Crystal, Space group, Method, Result
In3Co2Mn, No. 65, SevenNet-l3i5 (machine-learned potential), average volume per atom 18.3 Å3/atom
Ga2BeSiN4, No. 121, OFR2, electron effective mass m* 0.32 m_e
PbSrBa, No. 216, HSE06 hybrid DFT, computed E_gap 0.47 eV
LuBiO2S, P3m1, LC-ωPBE, computed min. direct gap 8.160 eV